DFT results

Calculations on interstitial N in wurtzite AlN in P63mc (charge 0, spin 1/2, about Cs symmetry, nucleus: Al with 4 N at 1.87 to 1.90 Å, 4.44 Å from the atom with the most spin, mean of 2 alike) with HSE06 hybrid DFT (remark: the isotropic part lacks core polarization) yield an isotropic ²⁷Al hyperfine coupling a of 4.01 MHz and an axial ²⁷Al hyperfine coupling b (A∥ = a + 2b) of 0.63 MHz.
With HSE06 hybrid DFT, we obtain for the F_{O}–H_{i} center in sapphire (Al2O3) (charge -1, spin 1/2, about C1 symmetry, nucleus: Al with 1 F at 1.82 Å and 5 O at 1.91 to 2.06 Å, 2.66 Å from the atom with the most spin) (remark: this charge is never the stable one; the isotropic part lacks core polarization) an isotropic ²⁷Al hyperfine coupling a of 422 MHz and an axial ²⁷Al hyperfine coupling b (A∥ = a + 2b) of 16.3 MHz.